DFT results

rhombohedral MoTa₂N₃ [R32] / LDA (remark: doubtful: it includes the strain energy of another functional's geometry) / energy relative to the composition-weighted average of MoN and TaN in their P6̄m2 forms: -6.557 meV per atom